[LDA] MoSeTe, neutral Te vacancy (V_{Te}) (site 2 of 2) in a sheet, calculated in a cell of 36 atoms (remark: doubtful): ionisation energy = 5.2 eV
[LDA] BeGeAs2 [#160], (11-20) slab, t_film = 7.6 Å: ionisation energy = 5.1 eV
[HSE06] CrSiTe3 [#148], sheet, thickness of 3 layers: ionisation energy = 5.5 eV
[PBEsol] WS2, neutral S-on-W antisite defect (S_{W}) in a sheet, calculated in a cell of 36 atoms: ionisation energy = 5.3 eV
[r2SCAN+D4] wurtzite AlAs, (10-10) slab, t_film = 13.9 Å: ionisation energy = 5.6 eV [measured: AlAs (F-43m): ionisation energy = 6 eV]
[HSE06@PBE] Li3N [P6/mmm], (10-10) surface, 15.6 Å film: ionisation energy = 3.6 eV
[PW91] Mo3Te2Se4, sheet: ionisation energy = 5.1 eV
[PBE] monoclinic ZrO2 [#14], (001) slab, t_film = 7.8 Å: ionisation energy = 7.1 eV